Calculated properties

formula & case & theory & remark & result \\
\hline
SiMeCl3 adsorbed on bare C54-TiSi2(001) & adsorbed without dissociation, 0.64/nm² & r2SCAN+rVV10 & the thin slab distorts; the surface is metastable, as it has a lower form; at best metastable, as a reacted form is lower in r2SCAN+rVV10 & surface deformation energy 0.06 eV; molecular deformation energy on adsorption 0.08 eV; interaction energy between the deformed adsorbate and the deformed surface -0.96 eV; nonlocal dispersion component of E_ads -0.41 eV \\
the gas-phase dissociative ionization e⁻ + ReO(NH2) → Re(NH2) + O⁺ + 2 e⁻ & - & B2GP-PLYP-D3(BJ)//ωB97X-D3(BJ) & not checked against measurements & thermodynamic energy threshold E_thr at 0 K 20.61 eV \\